First-principles data

| formula | symmetry | method | remark | density of states within about 0.2 eV of the Fermi level [states/eV per atom] |
|---|---|---|---|---|
| Nb4W2Mo3 | P-3m1 | DFT (r2SCAN) | doubtful | 0.547 |